DFT results

Task: estimate the r2SCAN result for Mn$_2$Os$_3$Si (manganese osmium silicide) (No. 71) (remark: the magnetic order is undecided).
Answer: max. atomic moment 3.45 Bohr magnetons, magnetization 0.00 T, modulus of the electron spin polarization P(E$_F$) 0.00 % and energy by which FM order is favored over the best competing order -2 meV per magnetic atom

Task: estimate the r2SCAN+rVV10, against HSE06's band edges result for Be on Al's site in AgAlSeS (Pna21).
Answer: E$_A$ − E$_V$ of the dopant 0.56 eV and depth ΔE of the deepest defect level from the closer of E$_c$ and E$_v$ 0.56 eV

Task: estimate the r2SCAN result for BeMoO4 (I-4).
Answer: electronic dielectric permittivity ε$_{el}$ (r2SCAN meta-GGA) 2.70

Task: estimate the r2SCAN result for the (01-15) surface of Hf2W3Al (R-3m).
Answer: electron work function 4.23 eV

Task: estimate the r2SCAN+rVV10 result for GaAl3Te6 (P1).
Answer: D$_{calc}$ 4.79 g cm⁻³, energy above the lowest-energy combination of other phases 7 meV per atom and E$_{coh}$ per atom 3.41 eV/atom

Task: estimate the r2SCAN+rVV10 result for Bi$_3$OTe$_3$ (No. 176).
Answer: magnetic moment per atom 0.00 Bohr magnetons per atom

Task: estimate the LDA result for double perovskite NbLuBa$_2$O$_6$.
Answer: volume per atom 14.1 Å³ per atom

Task: estimate the r2SCAN+rVV10 result for Mg3Sc6Hf2Te16 (C2/m).
Answer: incompressibility 40 GPa

Task: estimate the r2SCAN result for Ti$_2$TaAu$_2$B$_4$ (titanium tantalum gold boride) (No. 11).
Answer: volume per atom 11.7 Å³ per atom

Q: What does HSE06 give for Y11PaTa3MoO28 (P2)?
A: The computed energy band gap is 2.28 eV.

Task: estimate the r2SCAN result for Sr$_{10}$As$_2$Se$_7$ (No. 12).
Answer: volume per atom 31.9 Å³ per atom

Q: What does r2SCAN give for cubic ordered DyIn₀.₂₅Ga₀.₇₅O₃ (No. 206)?
A: The D$_{calc}$ is 7.66 g cm⁻³ and the energy above the lowest-energy combination of other phases is 13 meV per atom.

Task: estimate the r2SCAN result for neutral V$_{\mathrm{N}}$ in Ti$_{13}$Ta$_3$N$_{16}$ (titanium tantalum nitride) (No. 221).
Answer: ΔM$_{tot}$ per vacancy 0.00 Bohr magnetons

Q: What does r2SCAN give for Li$_2$AcInSe$_4$ (lithium actinium indium selenide) (No. 152)?
A: The heat of formation is -1.47 eV/atom.

Task: estimate the r2SCAN result for Ti$_4$Pt$_4$AlGe$_3$ (titanium platinum aluminum germanide) (No. 215) (remark: with most of the surface rearranged).
Answer: area-weighted mean surface energy from the Wulff construction 1.79 J/m^2, area fraction of the dominant facet family in the Wulff shape 51 %, equilibrium morphology flatness 1, crystal elongation from the Wulff construction 1, Wulff shape sphericity Ψ 0.96 and formation energy ΔE$_f$ for a 5 nm crystallite -0.696 eV/atom

Q: What does r2SCAN+rVV10 give for Ba$_4$Bi$_5$As$_2$ (barium bismuth arsenide) (No. 10)?
A: The volume per atom is 35.2 Å³ per atom.

Task: estimate the r2SCAN result for NaBi$_{12}$O$_{20}$ (sodium bismuth oxide) (No. 197).
Answer: volume per atom 15.8 Å³ per atom

Task: estimate the r2SCAN result for a (12$\bar{3}$2)-oriented intermetallic Sc$_2$CuAl$_3$ surface (No. 166).
Answer: specific surface energy 1.63 J/m^2

Task: estimate the HSE06 result for Zn$_2$TiO$_4$ (zinc orthotitanate) (No. 122).
Answer: computed smallest direct gap 4.97 eV, D$_{calc}$ 4.55 g cm⁻³ and energy above the lowest-energy combination of other phases 39 meV per atom
Measurements on Zn2TiO4 (cubic inverse spinel, Fd-3m) find an optical gap of 3.44 eV (direct Tauc plot, phase assigned within multiphase powder, diffuse reflectance Tauc plot). Measurements on Zn2TiO4 (spinel, Fd-3m) find a density of 5.12 g/cm³.

Q: What does r2SCAN give for intermetallic Sc$_2$Cu$_2$Ag (No. 139)?
A: The volume per atom is 16.9 Å³ per atom.

Task: estimate the r2SCAN result for Zn$_5$Al$_4$S$_{11}$ (zinc aluminum sulfide) (No. 1).
Answer: heat of formation -1.10 eV/atom

Q: What does r2SCAN give for the (0001) face of V$_4$Cd$_2$C$_3$ (vanadium cadmium carbide) (No. 166)?
A: The electron work function is 4.39 eV.

Q: What does r2SCAN+U+rVV10 give for the (20-1) surface of Mn(H2PO3)(H2PO2) (Cc)?
A: The specific surface energy is 0.26 J/m^2.

Q: What does the study of adsorption in BEEF-vdW (on RPBE's structures) give for the (10$\bar{1}$1) face of Ag$_4$MgNi$_3$O$_8$ (silver magnesium nickel oxide) (No. 166) (slab: large)?
A: The BEEF-vdW ensemble uncertainty in the O adsorption energy is 0.13 eV, the BEEF-vdW ensemble standard deviation of the OOH adsorption energy is 0.37 eV and the BEEF-vdW ensemble uncertainty in the adsorption energy difference between O and OOH is 0.29 eV.

Task: estimate the HSE06 result for Mg$_2$Nb$_2$O$_7$ (magnesium niobium oxide) (No. 12).
Answer: heat of formation -2.80 eV/atom

Task: estimate the vdW-DF-cx result for LaBi$_3$S$_8$ (lanthanum bismuth sulfide) (No. 8).
Answer: heat of formation -0.73 eV/atom

Task: estimate the r2SCAN+rVV10 result for intermetallic Hf$_{12}$PdZn$_4$Bi$_2$ (No. 65).
Answer: heat of formation -0.25 eV/atom

Q: What does r2SCAN give for Pd3Cu (Cmmm)?
A: The magnetic moment per atom is 0.00 Bohr magnetons per atom.

Task: estimate the r2SCAN+rVV10 result for Zn$_3$BeO$_4$ (zinc beryllium oxide) (No. 31).
Answer: heat of formation -1.98 eV/atom

Task: estimate the r2SCAN+rVV10 result for ε-InSe (P-6m2).
Answer: D$_{calc}$ 5.47 g cm⁻³, energy above the lowest-energy combination of other phases -42 meV per atom and E$_{coh}$ per atom 3.33 eV/atom
In the lab, InSe (rhombohedral, R3m) shows a density of 5.59 g/cm³.

Task: estimate the r2SCANh result for Y$_{11}$Ga$_{20}$AlO$_{48}$ (yttrium gallium aluminum oxide) (No. 5).
Answer: heat of formation -2.80 eV/atom

Q: What does PBEsol give for Ti$_2$TaIn$_2$C$_2$ (titanium tantalum indium carbide) (No. 166)?
A: The D$_{calc}$ is 8.47 g cm⁻³, the energy above the lowest-energy combination of other phases is -4 meV per atom and the DOS(E$_F$) is 0.36 per eV per atom.